DFT results

r²SCAN+rVV10 run on rutile TiO₂, (100) film at +3% biaxial strain, space group Pnn2, the ideal rutile cell's axes (remark: not checked against measurements; the cell is polar, so this may be a frozen ferroelectric's response; undoped rutile TiO2 comes out much too soft) finished: polarization estimated from nominal ionic charges = 25.4 μC/cm2
PBEsol on r²SCAN geometries run on isolated Ca atom dissolved in sp²-bonded a-BN, net charge +2, Fermi energy at midgap, cell average over ground-state sites (remark: not checked against measurements; the glass is a bond-switching model; the glass settled further in some cells) finished: insertion energy relative to bulk Ca = -1.82 eV, solution energy referenced to the isolated Ca atom = -3.93 eV
HSE06-D3(BJ)//r²SCAN+rVV10 run on hydroxylated α-cristobalite SiO₂(101) (single silanols, 4.9 OH/nm²), reaction O-GaMe2* + H → O-GaMe(CH2)* + H2 (hydrogen abstraction by a radical; following O-H* + GaMe3 → O-GaMe2* + CH4; the grafted Ga is bonded to one O and one OH of the surface), cell area 1.63 nm² finished: calculated pre-reaction bandgap of the thin slab with surface states included = 6.05 eV, highest occupied level of the slab relative to the vacuum level before the reaction = -7.37 eV, slab LUMO energy relative to vacuum before the reaction step = -1.32 eV, calculated thin-slab band gap with surface states for the activated complex = 3.20 eV, calculated energy gap of the reacted thin slab including surface states once any gaseous product has left = 3.86 eV, energy of the slab's highest occupied state with respect to vacuum after reaction and desorption of any gaseous byproduct = -6.48 eV
r²SCAN+rVV10 run on a-Si₃N₄ with an areal density of 4.3 per nm² for NH₂ and 4.3 per nm² for NH, butanoic acid adsorbed, surface cell area 1.16 nm² (remark: one patch of a glass that a learned potential made; the slab has a lower form) finished: minimum H(molecule)–N(surface) distance = 1.56 Å, minimum O(molecule)–H(surface) distance = 1.89 Å, percentage elongation of the most stretched O-H bond of the adsorbate = 8 %, Q_Bader(adsorbate) = -0.11 e
PBEsol ΔSCF on r²SCAN geometries run on wurtzite zinc(II) oxide, Si(Zn) center, charge +2, atom: Zn with 4 O at 1.94 to 2.14 Å, 3.3 Å from the defect (remark: such values missed their lab check, which had only other elements) finished: ΔE_B(Zn 2p) relative to the perfect crystal = 1.06 eV
PBEsol on r²SCAN+rVV10 geometries run on a free-standing (001) film of 6 cation layers cut from polar orthorhombic (Pca21) ZrO2, polar axis c, with 1 HCl taken up on each face per 27 Å² cell, faces named by its polarization as cut (remark: not checked against measurements) finished: polymorph energy of the bulk from which the slab was cut, measured from the monoclinic (P21/c) bulk = 52.3 meV per cation
transition-state theory on rev-vdW-DF2//r²SCAN+rVV10 run on clean (110) facet of W, reaction Ru(EtCp)2 → C14H17Ru* + H* (by C-H scission; Ru(EtCp)2 = bis(ethylcyclopentadienyl)ruthenium) at a full inhibitor layer of aniline (bound by aniline → C6H6N* + ½ H2; 2.0 per nm²), less one molecule per cell,, 10 Pa gas pressure, 1.48 nm² cell (remark: not checked against measurements; with estimated vibrations) finished: E_a(from adsorbed state, 250 °C) in the Arrhenius rate law = 0.37 eV, log10 of the rate constant from the adsorbed state in s⁻¹ at 250 °C = 9.5, lg(k_rev/s⁻¹), T = 250 °C = 4.6, log10 of the reactive sticking coefficient at 250 °C = 0.0
RPBE on rescaled rev-vdW-DF2 geometries run on Al in place of one Co atom 0.2 Å below the Al/Co-terminated CoAl(110) surface (remark: the same calculation in rev-vdW-DF2 missed its lab check on pure metals) finished: Al-for-Co substitutional energy E_subst (reference states: pure solid Al, pure ferromagnetic solid Co) = -0.04 eV, energy of the impurity at this site relative to the same kind of site 4.1 Å deep (negative means more stable here) = -1.67 eV
HSE06 + transition-state theory with r²SCAN prefactors run on interstitial H in amorphous In-Ga-Zn-O with an In:Ga:Zn atomic ratio of 1:3:2, independent structural model 1 with 168 atoms (remark: a learned potential made the glass; the activation energy is too high, to judge by measurements) finished: log10(D [cm²/s]) (q = +1, T = 100 °C) = -19.8, log10(D [cm²/s]) (q = +1, T = 200 °C) = -15.8, log10(D [cm²/s]) (q = +1, T = 300 °C) = -13.2, log10(D [cm²/s]) (q = +1, T = 400 °C) = -11.4
RPBE + transition-state theory with a kT/h prefactor run on a Si dangling bond (backed by two Si and one O) near the interface of HfSiO4 on Si(001), 0.6 Å into the Si from interface 2, the lower (001) face of Si against HfSiO4, total charge 0, reaction: Si• + H2 → Si-H + H (remark: one path at one site in one model; the released atom ends up bonded, not free; the same calculation in HSE06 missed its lab check) finished: log10 of the zero-point-energy-corrected forward reaction frequency in Hz (s⁻¹) at 125 °C = 5.6, log10 of the zero-point-energy-corrected forward reaction frequency in Hz (s⁻¹) at 400 °C = 8.8, base-10 logarithm of the reverse rate constant (s⁻¹) including zero-point energy at 125 °C = 4.6, base-10 logarithm of the reverse rate constant (s⁻¹) including zero-point energy at 400 °C = 8.2
r²SCAN+rVV10 run on Cu(100) + 7.9 N/nm² (adsorbed on the bare surface), 1.01 nm² supercell finished: broken back-bond count per simulation cell = 0.0
LDA on r²SCAN+rVV10 geometries run on a free-standing (111) film of 3 cation layers cut from cubic (Fm-3m) HfO2, bare, held to its symmetry (remark: not checked against measurements; keeps its phase only while its symmetry is held) finished: γ_surf (mean of both faces) = 1.3 J m⁻², total energy relative to the bulk m-phase (P21/c) = 763.6 meV per cation, magnitude of the vacuum-level offset between the two faces = 0.00 eV
r²SCAN+rVV10 run on clean TiN(100) surface, reaction [C5H7O2]* + Mo(PhEt)2 → [C5H7O2]Mo(PhEt)* + PhEt (Mo(PhEt)2 = bis(ethylbenzene)molybdenum) at a full inhibitor layer of acetylacetone (enol) (bound by Hacac → C5H7O2* + ½ H2; 3.4 per nm²), surface cell area 1.78 nm² (remark: not checked against measurements; a higher saddle may lie on the way; from a constrained structure, not a true saddle) finished: apparent activation energy relative to the separated reactants = 3.62 eV, barrier height measured from the adsorbed state = 4.30 eV
r²SCAN+rVV10 run on AlMe3 adsorbed on bare α-Al2O3(1-102), molecular adsorbate, areal density 0.82 nm⁻² finished: substrate deformation energy E_def,sub = 0.73 eV, deformation energy of the adsorbate = 1.25 eV, adsorbate-surface interaction energy E_int at the adsorbed geometry = -4.63 eV, nonlocal vdW term of the adsorption energy = -0.45 eV
r²SCAN run on self-trapped holes (a peroxide at charge +2) in amorphous Ga-Zn oxide (Ga:Zn = 5:1), on atoms within a few Å of an O site at the top of the valence band, originally bonded to Ga at 1.75 Å, Ga at 1.79 Å (remark: a learned potential made the glass; not checked against measurements, and a related check on crystals missed; one site in one model; the holes would rather be in the valence band) finished: (0/+2) transition level below the conduction band = 2.19 eV, (0/+2) transition level above the valence band = -0.03 eV
PBE0-D3(BJ) run on gaseous Mo(NtBu)2(NMe2)2 finished: d_min(Mo-N), central atom to ligand = 1.740 Å, longest Mo-N bond length, centre to ligand = 1.960 Å, intrinsic atomic orbital charge on the central Mo = 1.40 e, net atomic charge of the central molybdenum atom by Bader partitioning = 2.31 e
optB88-vdW//r²SCAN+rVV10 run on bare Ru(0001), reaction Hf(MeCp)2Me(OMe) → C14H19HfO* + H* (by C-H scission; Hf(MeCp)2Me(OMe) = methoxo(methyl)bis(methylcyclopentadienyl)hafnium) at a full inhibitor layer of 3-hexyne (bound by hexyne → C6H9* + ½ H2; 3.2 per nm²), 1.57 nm² cell (remark: not checked against measurements) finished: apparent activation energy relative to the separated reactants = 1.33 eV, barrier height measured from the adsorbed state = 2.27 eV, ΔE_TS, inhibited minus uninhibited surface, each at its best site = 2.91 eV
LDA run on polar orthorhombic (Pca21) Hf₀.₅Zr₀.₅O₂ with Mn on 6.25% of the cation sites and compensating vacancies on 3.12% of the O sites, fully relaxed at zero stress, one Hf₁₅Zr₁₅Mn₂O₆₂ special quasirandom structure, uniform switching path that exchanges the polar and spacer layers (remark: not checked against measurements) finished: ΔE_sw (switching barrier) = 57.6 meV per formula unit, energy of the switched state relative to the initial state, with the dopant sites unchanged = 41.5 meV per formula unit, ½ΔP on switching, c-axis component = 50.7 μC/cm2
PBEsol run on Mo solute atom at the [001] symmetric tilt Σ5 (210) grain boundary in face-centred cubic Rh, solute coverage of one atom per 0.81 nm² (remark: only its sign in r2SCAN was checked against measurements) finished: Rice-Wang ΔW_sep per solute, no solute migration to a better surface site after cleavage (< 0 embrittling) = 0.30 eV
HSE06 run on B1 magnesia, Ti(Mg) center, using elemental reference phases for the atomic chemical potentials (remark: a hybrid suits this metal reservoir poorly; not checked against measurements) finished: formation energy with the Fermi level at midgap = -0.41 eV, ground-state defect charge for E_F − E_V = E_g/2 = 1 e, charge-state +2 formation energy (E_F at the VB maximum) = -6.74 eV, charge-state +1 formation energy (E_F at the VB maximum) = -3.68 eV, charge-state 0 formation energy (E_F at the VB maximum) = 1.25 eV
optB88-vdW//rev-vdW-DF2 run on Mo(111) slab with a C₆H₆ adsorbate layer, supercell area of 1.55 nm² (remark: not checked against measurements) finished: adsorption energy per adsorbate averaged over the adlayer, 0.6 per square nanometre, negative if bound = -1.77 eV, adsorption energy per adsorbate averaged over the adlayer, 1.3 per square nanometre, negative if bound = -1.81 eV, adsorption energy per adsorbate averaged over the adlayer, 1.9 per square nanometre, negative if bound = -1.86 eV, adsorption energy per adsorbate averaged over the adlayer, 2.6 per square nanometre, negative if bound = -1.53 eV
RPBE-D3//r²SCAN+rVV10 run on tBuNH2 adsorbed on Si0.5Ge0.5(100)-(2×1), with one H on each dimer atom, coverage 0.82 per nm², intact (remark: not checked against measurements; one random arrangement of the alloy) finished: energy of adsorption, negative when adsorption is favorable = -0.33 eV
ωB97M-V//ωB97X-D3(BJ) run on the gas-phase dissociation Si(OMe)3(OAc)⁺ → Si(OMe)3⁺ + OAc (remark: not checked against measurements) finished: dissociation energy (T = 0 K) = 2.15 eV
PBEsol run on Zr adatom on Al-terminated D023 Al3Zr(112), ideal surface with the energetically preferred termination (remark: the same calculation in r2SCAN missed its lab check on pure metals' adatoms; a lower path may exist; uses lower magnetic states in which it wasn't relaxed) finished: migration barrier across [1̄10] = 1.93 eV, activation energy for diffusion perpendicular to [1̄10] (formation + migration), stoichiometric crystal at 300 °C = 3.73 eV